The reaction O-SiHCl2* + NH2 → O-SiCl2* + NH3 (hydrogen abstraction by a radical; following O-H* + SiHCl3 → O-SiHCl2* + HCl; the grafted Si is bonded to one O of the surface) on α-cristobalite SiO2(101) slab with 4.9 single Si–OH groups per square nanometer of surface (periodic cell with a 1.63 nm² cross section) was studied in r²SCAN+rVV10 (remark: charges from the smooth valence density), where its net Bader charge of the reacting Si at the TS equals 2.80 e, its net Bader charge of the reacting H at the TS equals -0.41 e and its net Bader charge of the reacting N at the TS equals -0.88 e. Within r²SCAN+rVV10, the reaction MoO2Br2 → MoO2* + Br* + Br* (in which further bonds part too) on bare TiSi2(001) in the C54 phase (lateral cell area: 1.57 nm²) (remark: its electronic state is in doubt; other bonds change too; the slab has a lower form) is found to have a Bader charge on the reacting Si atom in the transition state of -0.37 e, a Bader charge on the reacting Mo atom in the transition state of 1.17 e and a Bader charge on the reacting Br atom in the transition state of -0.59 e.